DFT results

At the DFT (r2SCAN) level, N₆O₃U₇Yb₂ in I4/mmm, no. 139 shows an E_f of -1.98 eV/atom.